DFT results

When a Ni atom occupying a Pt lattice site (NiPt) (next to 12 Pt) in CuPt7 (space group Fm-3m) (site fraction 1/28) is calculated with DFT (r2SCAN), the substitution energy is -0.1 eV.